## amorphous In-Ga-Zn oxide (In:Ga:Zn = 3:2:1), O atom (bonded to 3 In and 1 Ga; 1.53 Å from the defect) at an O vacancy (charge +2; the missing O was bonded to 2 In, 1 Ga and 1 Zn; nearest metals Ga at 2.0 Å, In at 2.1 Å, Zn at 2.2 Å, In at 2.2 Å and In at 3.4 Å)
DFT (r2SCAN) results
remark: such values missed their lab check; a learned potential made the glass
nuclear quadrupole coupling constant C_Q of ¹⁷O: -4.79 MHz
quadrupolar asymmetry: 0.68

## InGaZnO$_{4}$ (amorphous, low density, 5.24 g/cm³), O atom (bonded to 2 In and 1 Zn; to 3 In and 1 Zn without the defect; 3.25 Å from the defect) at interstitial H (charge +1; as a hydroxyl; nearest metals Zn at 2.5 Å, In at 2.7 Å, Zn at 3.0 Å, Zn at 3.1 Å and Ga at 3.4 Å)
LAK on r²SCAN geometries results
remark: such values missed their lab check; a learned potential made the glass; includes a lasting rearrangement of the glass
nuclear quadrupole coupling constant C_Q of ¹⁷O: 3.92 MHz

## amorphous In-Zn oxide (In:Zn = 1:1), O atom (bonded to 4 In; 3.01 Å from the defect) at an O vacancy with one H 4.6 Å away (charge -1; as H on metal; the missing O was bonded to 3 In and 1 Zn; the metals nearest to the vacant site are In at 1.7 Å, In at 2.3 Å, In at 2.5 Å, In at 2.5 Å and Zn at 3.5 Å)
HSE06 on r²SCAN geometries results
remark: such values missed their lab check; a learned potential made the glass; it may ionize in a larger cell; metals trap two of the electrons, and in HSE06 such forms are almost never as stable as charge +1
nuclear quadrupole coupling constant C_Q of ¹⁷O: 1.79 MHz

## amorphous In-Zn-O with In:Zn = 2:1, O atom (bonded to 4 In; 2.75 Å from the defect) at interstitial H (charge -1; as H on metal; nearest metals In at 1.9 Å, In at 2.0 Å, In at 2.2 Å, In at 3.0 Å and Zn at 3.3 Å)
HSE06 on r²SCAN geometries results
remark: such values missed their lab check; a learned potential made the glass; usually not the lowest form at this charge; includes a lasting rearrangement of the glass
nuclear quadrupole coupling constant C_Q of ¹⁷O: 1.92 MHz

## a-InGaZnO (In:Ga:Zn = 3:1:1), O atom (bonded to 2 In and 1 Zn; 2.92 Å from the defect) at an O vacancy (charge +2; the missing O was bonded to 4 In; nearest metals In at 2.2 Å, In at 2.4 Å, In at 2.5 Å, In at 2.8 Å and Zn at 3.3 Å)
DFT (r2SCAN) results
remark: such values missed their lab check; a learned potential made the glass; includes a lasting rearrangement of the glass
nuclear quadrupole coupling constant C_Q of ¹⁷O: 5.44 MHz
quadrupolar asymmetry: 0.32

## amorphous Ga-Zn-O with Ga:Zn = 1:2, O atom (bonded to 4 Zn; 3.44 Å from the defect) at an O vacancy holding one H (charge +1; as H on metal; the missing O was bonded to 4 Zn; nearest metals Zn at 1.7 Å, Zn at 2.0 Å, Zn at 2.2 Å, Zn at 2.7 Å and Zn at 3.2 Å)
DFT (r2SCAN) results
remark: such values missed their lab check; a learned potential made the glass
nuclear quadrupole coupling constant C_Q of ¹⁷O: 1.88 MHz
quadrupolar asymmetry: 0.16

## amorphous In-Ga-Zn oxide (In:Ga:Zn = 2:1:2), O atom (bonded to 1 In, 1 Ga and 1 Zn; 2.97 Å from the defect) at an O vacancy holding one H (charge +1; as H on metal; the missing O was bonded to 1 In, 1 Ga and 1 Zn; nearest metals Ga at 1.7 Å, In at 2.3 Å, Zn at 2.4 Å, In at 3.3 Å and Zn at 3.3 Å)
LAK on r²SCAN geometries results
remark: such values missed their lab check; a learned potential made the glass
nuclear quadrupole coupling constant C_Q of ¹⁷O: 3.65 MHz

## amorphous In-Ga-Zn oxide (In:Ga:Zn = 2:3:1), O atom (bonded to 2 In and 1 Ga at 2.00 to 2.09 Å), defect-free, quenched sample 8
HSE06 on r²SCAN geometries results
remark: such values missed their lab check; a learned potential made the glass
nuclear quadrupole coupling constant C_Q of ¹⁷O: 3.60 MHz

## a-InGaZnO (In:Ga:Zn = 3:1:2), O atom (bonded to 3 In and 1 Zn; 2.99 Å from the defect) at an O vacancy holding one H (charge -1; as H on metal; the missing O was bonded to 3 In; nearest metals In at 1.9 Å, In at 2.2 Å, In at 2.2 Å, Zn at 3.5 Å and Zn at 3.5 Å)
LAK on r²SCAN geometries results
remark: such values missed their lab check; a learned potential made the glass; it may ionize in a larger cell; metals trap two of the electrons, and in HSE06 such forms are almost never as stable as charge +1; includes a lasting rearrangement of the glass
nuclear quadrupole coupling constant C_Q of ¹⁷O: -3.01 MHz

## a-InGaZnO (In:Ga:Zn = 1:1:2), O atom (bonded to 4 Zn; 3.33 Å from the defect) at interstitial H (charge -1; as a hydroxyl; nearest metals Zn at 2.4 Å, Zn at 2.5 Å, Zn at 2.5 Å, Ga at 2.5 Å and Zn at 2.9 Å)
DFT (r2SCAN) results
remark: such values missed their lab check; a learned potential made the glass; it may ionize in a larger cell; metals trap two of the electrons, and in HSE06 such forms are almost never as stable as charge +1
nuclear quadrupole coupling constant C_Q of ¹⁷O: 1.63 MHz
quadrupolar asymmetry: 0.78

## non-crystalline Ga$_{2}$O$_{3}$, O atom (bonded to 3 Ga; 2.94 Å from the defect) at an O vacancy (charge +2; the missing O was bonded to 3 Ga; nearest metals Ga at 1.8 Å, Ga at 2.1 Å, Ga at 2.4 Å, Ga at 2.8 Å and Ga at 3.3 Å)
HSE06 on r²SCAN geometries results
remark: such values missed their lab check; a learned potential made the glass; the structure isn't a minimum in HSE06; includes a lasting rearrangement of the glass; the sign means little, as η is near 1
nuclear quadrupole coupling constant C_Q of ¹⁷O: 4.78 MHz

## amorphous In-Ga oxide (In:Ga = 1:5), O atom (bonded to 1 In and 2 Ga; 3.25 Å from the defect) at interstitial H (charge -1; as H on metal; nearest metals Ga at 1.5 Å, In at 2.3 Å, Ga at 2.3 Å, Ga at 3.5 Å and Ga at 3.5 Å)
LAK on r²SCAN geometries results
remark: such values missed their lab check; a learned potential made the glass; usually not the lowest form at this charge; includes a lasting rearrangement of the glass
nuclear quadrupole coupling constant C_Q of ¹⁷O: 6.55 MHz

## amorphous Ga-Zn-O with Ga:Zn = 1:5, O atom (bonded to 4 Zn; 2.58 Å from the defect) at interstitial H (charge -1; as H on metal; nearest metals Zn at 1.6 Å, Zn at 1.7 Å, Zn at 2.4 Å, Zn at 2.4 Å and Zn at 3.0 Å)
LAK on r²SCAN geometries results
remark: such values missed their lab check; a learned potential made the glass; usually not the lowest form at this charge
nuclear quadrupole coupling constant C_Q of ¹⁷O: 2.59 MHz

## amorphous In-Ga-O with In:Ga = 3:1, O atom (bonded to 4 In; 2.45 Å from the defect) at interstitial H (charge -1; as H on metal; nearest metals In at 1.8 Å, In at 2.1 Å, In at 2.3 Å, In at 2.8 Å and In at 3.5 Å)
HSE06 on r²SCAN geometries results
remark: such values missed their lab check; a learned potential made the glass; usually not the lowest form at this charge; the sign means little, as η is near 1
nuclear quadrupole coupling constant C_Q of ¹⁷O: 1.60 MHz

## amorphous In-Ga-O with In:Ga = 1:2, O atom (bonded to 1 In and 2 Ga; 2.75 Å from the defect) at interstitial H (charge -1; as a hydroxyl; nearest metals Ga at 2.5 Å, Ga at 2.6 Å, In at 2.9 Å, In at 3.1 Å and Ga at 3.3 Å)
DFT (r2SCAN) results
remark: such values missed their lab check; a learned potential made the glass; it may ionize in a larger cell; metals trap two of the electrons, and in HSE06 such forms are almost never as stable as charge +1
nuclear quadrupole coupling constant C_Q of ¹⁷O: 5.60 MHz
quadrupolar asymmetry: 0.69

## a-InGaZnO (In:Ga:Zn = 1:3:2), O atom (bonded to 1 In, 1 Ga and 1 Zn; 3.26 Å from the defect) at interstitial H (charge +1; as a hydroxyl; nearest metals Zn at 2.3 Å, In at 2.6 Å, Ga at 2.8 Å, Zn at 2.9 Å and Ga at 2.9 Å)
HSE06 on r²SCAN geometries results
remark: such values missed their lab check; a learned potential made the glass; includes a lasting rearrangement of the glass
nuclear quadrupole coupling constant C_Q of ¹⁷O: 4.28 MHz

## non-crystalline In$_{2}$O$_{3}$, O atom (bonded to 3 In at 2.03 to 2.09 Å), defect-free, quenched sample 5
HSE06 on r²SCAN geometries results
remark: such values missed their lab check; a learned potential made the glass
nuclear quadrupole coupling constant C_Q of ¹⁷O: 4.92 MHz

## amorphous In-Zn-O with In:Zn = 1:3, O atom (bonded to 2 In and 2 Zn at 1.96 to 2.20 Å), defect-free, quenched sample 5
DFT (r2SCAN) results
remark: such values missed their lab check; a learned potential made the glass; the sign means little, as η is near 1
nuclear quadrupole coupling constant C_Q of ¹⁷O: 2.38 MHz
quadrupolar asymmetry: 0.94

## amorphous Ga-Zn-O with Ga:Zn = 1:1, O atom (bonded to 3 Ga at 1.85 to 1.92 Å), defect-free, quenched sample 6
DFT (r2SCAN) results
remark: such values missed their lab check; a learned potential made the glass
nuclear quadrupole coupling constant C_Q of ¹⁷O: 5.72 MHz
quadrupolar asymmetry: 0.24

## amorphous In-Zn oxide (In:Zn = 5:1), O atom (bonded to 4 In; 3.48 Å from the defect) at interstitial H (charge +1; as a hydroxyl; nearest metals In at 2.6 Å, In at 2.7 Å, In at 2.7 Å, In at 2.8 Å and In at 2.8 Å)
LAK on r²SCAN geometries results
remark: such values missed their lab check; a learned potential made the glass; the sign means little, as η is near 1
nuclear quadrupole coupling constant C_Q of ¹⁷O: -1.75 MHz

## amorphous Ga-Zn-O with Ga:Zn = 2:1, O atom (bonded to 3 Ga; 2.73 Å from the defect) at an O vacancy holding one H (charge +1; as H on metal; the missing O was bonded to 3 Ga; nearest metals Ga at 1.8 Å, Ga at 1.9 Å, Ga at 2.8 Å, Ga at 3.5 Å and Ga at 3.7 Å)
HSE06 on r²SCAN geometries results
remark: such values missed their lab check; a learned potential made the glass; includes a lasting rearrangement of the glass
nuclear quadrupole coupling constant C_Q of ¹⁷O: 6.67 MHz

## a-InGaZnO (In:Ga:Zn = 2:1:3), O atom (bonded to 1 In and 2 Ga; 3.46 Å from the defect) at an O vacancy (charge +2; the missing O was bonded to 2 In and 1 Zn; nearest metals In at 2.3 Å, In at 2.5 Å, Zn at 2.8 Å, Ga at 2.9 Å and Ga at 3.0 Å)
HSE06 on r²SCAN geometries results
remark: such values missed their lab check; a learned potential made the glass
nuclear quadrupole coupling constant C_Q of ¹⁷O: 4.97 MHz

## a-InGaZnO (In:Ga:Zn = 4:1:1), O atom (neighbours Zn at 1.89 Å (which has 3 O), Ga at 1.94 Å (5 O), Zn at 2.09 Å (4 O), In at 2.17 Å (6 O); 2.84 Å from the defect) at an O vacancy holding one H (charge +1; as H on metal; the missing O was bonded to 3 In and 1 Zn; nearest metals In at 2.2 Å, In at 2.3 Å, Zn at 2.5 Å, In at 2.6 Å and Ga at 3.3 Å)
LAK on r²SCAN geometries results
remark: such values missed their lab check; a learned potential made the glass
nuclear quadrupole coupling constant C_Q of ¹⁷O: 3.83 MHz
quadrupolar asymmetry: 0.48

## amorphous In-Zn-O with In:Zn = 1:5, O atom (bonded to 2 In and 2 Zn at 1.98 to 2.21 Å), defect-free, quenched sample 5
HSE06 on r²SCAN geometries results
remark: such values missed their lab check; a learned potential made the glass
nuclear quadrupole coupling constant C_Q of ¹⁷O: 1.97 MHz

## amorphous Ga-Zn oxide (Ga:Zn = 5:1), O atom (bonded to 3 Ga; 3.15 Å from the defect) at interstitial H (charge +1; as a hydroxyl; nearest metals Ga at 2.4 Å, Ga at 2.4 Å, Ga at 2.8 Å, Ga at 3.0 Å and Ga at 3.1 Å)
DFT (r2SCAN) results
remark: such values missed their lab check; a learned potential made the glass
nuclear quadrupole coupling constant C_Q of ¹⁷O: 4.76 MHz
quadrupolar asymmetry: 0.52

## a-InGaZnO (In:Ga:Zn = 5:1:6), O atom (bonded to 1 In and 3 Zn; 3.56 Å from the defect) (the lower in coupling of 2 such) at interstitial H (charge -1; as a hydroxyl; nearest metals Zn at 2.3 Å, Zn at 2.6 Å, In at 2.7 Å, In at 2.9 Å and In at 2.9 Å)
HSE06 on r²SCAN geometries results
remark: such values missed their lab check; a learned potential made the glass; it may ionize in a larger cell; metals trap two of the electrons, and in HSE06 such forms are almost never as stable as charge +1; includes a lasting rearrangement of the glass
nuclear quadrupole coupling constant C_Q of ¹⁷O: -2.03 MHz

## a-InGaZnO (In:Ga:Zn = 1:3:6), O atom (bonded to 1 In, 2 Ga and 1 Zn; 3.01 Å from the defect) at an O vacancy holding one H (charge +1; as H on metal; the missing O was bonded to 2 Ga and 2 Zn; nearest metals Zn at 1.8 Å, Ga at 1.9 Å, Ga at 2.4 Å, Zn at 2.4 Å and Ga at 3.5 Å)
DFT (r2SCAN) results
remark: such values missed their lab check; a learned potential made the glass
nuclear quadrupole coupling constant C_Q of ¹⁷O: -1.66 MHz
quadrupolar asymmetry: 0.42

## amorphous In-Zn-O with In:Zn = 1:2, O atom (bonded to 1 In and 3 Zn at 1.90 to 2.14 Å), defect-free, quenched sample 3
HSE06 on r²SCAN geometries results
remark: such values missed their lab check; a learned potential made the glass; the sign means little, as η is near 1
nuclear quadrupole coupling constant C_Q of ¹⁷O: -1.51 MHz

## amorphous In-Ga-O with In:Ga = 1:1, O atom (bonded to 3 In and 1 Ga; 3.28 Å from the defect) at an O vacancy (charge +2; the missing O was bonded to 3 In and 1 Ga; nearest metals In at 2.4 Å, In at 2.4 Å, Ga at 2.5 Å, In at 2.6 Å and Ga at 3.1 Å)
HSE06 on r²SCAN geometries results
remark: such values missed their lab check; a learned potential made the glass; includes a lasting rearrangement of the glass
nuclear quadrupole coupling constant C_Q of ¹⁷O: -3.39 MHz

## amorphous In-Ga oxide (In:Ga = 2:1), O atom (bonded to 2 In and 1 Ga; 3.19 Å from the defect) at an O vacancy with one H 2.6 Å away (charge -1; as H on metal; the missing O was bonded to 2 In and 1 Ga; the metals nearest to the vacant site are In at 1.4 Å, In at 1.9 Å, Ga at 2.2 Å, In at 3.4 Å and In at 3.4 Å)
DFT (r2SCAN) results
remark: such values missed their lab check; a learned potential made the glass; metals trap two of the electrons, and in HSE06 such forms are almost never as stable as charge +1
nuclear quadrupole coupling constant C_Q of ¹⁷O: 3.90 MHz
quadrupolar asymmetry: 0.22

## a-InGaZnO (In:Ga:Zn = 1:2:1), O atom (bonded to 1 In, 1 Ga and 1 Zn; 3.78 Å from the defect) at an O vacancy holding one H (charge +1; as H on metal; the missing O was bonded to 1 In and 2 Ga; nearest metals Ga at 1.7 Å, In at 2.7 Å, Ga at 2.9 Å, Ga at 3.0 Å and Zn at 3.1 Å)
LAK on r²SCAN geometries results
remark: such values missed their lab check; a learned potential made the glass
nuclear quadrupole coupling constant C_Q of ¹⁷O: -4.56 MHz

## amorphous In-Ga-Zn oxide (In:Ga:Zn = 5:1:3), O atom (bonded to 1 In, 1 Ga and 2 Zn; 3.43 Å from the defect) at interstitial H (charge +1; as a hydroxyl; nearest metals Zn at 2.3 Å, Zn at 2.4 Å, Zn at 2.6 Å, In at 2.8 Å and Zn at 3.0 Å)
LAK on r²SCAN geometries results
remark: such values missed their lab check; a learned potential made the glass
nuclear quadrupole coupling constant C_Q of ¹⁷O: 2.78 MHz